Computed values

We ran RPBE on the coherent interface of Ir(111) with Ru(0001) (matched at 1:1 surface cells, rotated by 0°, Ru strained by 0.5% and 0.5%) (remark: not checked against measurements; an idealized interface) and found that its W$_{sep}$ for cleavage within the Ir, interfacial Ir layer left on the interface is 3.92 J m-2.

When the coincidence interface of Ir(111) with Al-terminated α-Al2O3(0001) (matched at 3:1 surface cells, rotated by 30°, Al2O3 strained by -1.1% and -1.1%) is calculated with r2SCAN+rVV10 (remark: not checked against measurements; an idealized interface), the W$_{sep}$ for cleavage within the Ir, interfacial Ir layer left on the interface is 5.87 J m-2.

We ran r2SCAN+rVV10 on the coincidence interface of Ir(111) with two sheets of graphene (matched at 13:16 surface cells, rotated by 13.9°, graphene strained by -0.5% and -0.5%) (remark: not checked against measurements; an idealized interface) and found that its W$_{sep}$ for cleavage within the Ir, interfacial Ir layer left on the interface is 6.01 J m-2.